* intermetallic Ta$_{5}$Fe in P4/mmm: r2SCAN theoretical band gap E$_{g}$ 0.00 eV
* intermetallic MgIrCu$_{2}$ in P4/mmm: HSE06 theoretical band gap E$_{g}$ 0.00 eV
* cadmium tin bromide (CdSnBr$_{6}$) in R$\bar{3}$: BEEF-vdW lowest ω$_{opt}$(Γ) (< 0 if imaginary) 34.33 cm^-1
* molybdenum silicide (Mo$_{2}$Si) in I4/mcm: LDA (remark: without LO-TO splitting) highest-frequency Γ mode without LO–TO splitting 486 cm^-1
* intermetallic La$_{3}$Zn$_{2}$Ga in P4/mmm: HSE06 formation energy -0.43 eV/atom
* intermetallic Ti$_{2}$TaCu$_{6}$ in P6/mmm: PBEsol cell volume per atom 13.0 A^3/atom
* intermetallic Mo$_{2}$IrNi in Pmmm: optPBE-vdW cell volume per atom 14.3 A^3/atom
* K3RbCu2Sb2 in Pm: HSE06 theoretical minimum direct band gap 1.886 eV
* intermetallic TiIr$_{2}$Al in I4/mmm: LDA cell volume per atom 13.8 A^3/atom
* Pb$_{2}$SbI in R$\bar{3}$m: revTPSS formation energy -0.27 eV/atom
* magnesium lutetium rhodium oxide (MgLu$_{2}$RhO$_{6}$) in R$\bar{3}$: r2SCAN+rVV10 formation energy -2.75 eV/atom
* Mg3Pd4In2 in P-3m1: PET-MAD-S 1.6 (machine-learned potential) formation energy -0.63 eV/atom